First-principles data

At the r²SCAN level, Rb2PdSe2 (space group Immm) (remark: without LO-TO splitting) shows a highest phonon wavenumber at q = 0 (without LO–TO splitting) of 229 1/cm. According to GGA-PBEsol, cubic Ba2HfO6Zr (space group Fm-3m, cubic) (under 20 GPa) has a lowest zone-center optical phonon frequency (negative if imaginary) of -102.0 1/cm. According to GGA-PBEsol, CrReFeAl (space group Pmmm) has a largest normal-mode wavenumber at the simulation cell's Brillouin-zone center of 431.2 1/cm. According to GGA-PBEsol, trigonal ordered GaAs0.5Sb0.5 (space group P3m1, trigonal) (+2.4% [11-20] uniaxial strain, lateral dimensions fixed) has a theoretical energy gap of 0.00 eV. When unstrained GaAs0.5Sb0.5 (alloy, F-43m) is measured, the band gap is 0.81 eV. According to GGA-PBEsol, Na3TaSeS3 (space group Cm) has a shear sound speed (polycrystalline) of 1.299 km/s and a Debye temperature from elastic constants of 142.8 K. At the r²SCAN level, TaW4 (space group I4/mmm) shows a theoretical density of 18.73 g/cm³, an average nearest-neighbor distance of 2.745 Å, a unit-cell parameter a of 3.187 Å, a c-axis length of 16.00 Å and a mean first-shell distance at the W site of 2.878 Å. At the vdW-DF3-opt1 level, LiAgGa2Te4 (space group I-4) (+3.6% uniaxial strain along [110]) shows a volume per atom of 30.2 Å³ per atom. According to MS2, pyrite-type magnesium peroxide (remark: doubtful: it includes the strain energy of another functional's geometry) has a formation enthalpy of -1.94 eV atom⁻¹. In the lab, it shows a formation enthalpy of -148.9 kcal/mol (298 K).